Computed values

CeRuAsO (space group P4/nmm, no. 129) was studied in MACE-MPA-0 (machine-learned potential), where its single-crystal elastic constant C44 equals 63.04 GPa, its ν$_{VRH}$ equals 0.277, its v$_{L}$ (polycrystal) equals 5.232 km/s, its transverse elastic wave velocity in the polycrystal equals 2.907 km/s and its Debye temperature from elastic wave velocities equals 376.3 K.